First-principles data

rev-vdW-DF2 predicts that adsorbed CO on Mo(110) with preadsorbed O at 6.2 atoms/nm² (lateral cell area: 1.12 nm²) has a smallest bond length between C of the adsorbate and Mo of the surface of 2.02 Å and a C–O bond distance in the adsorbate of 1.17 Å.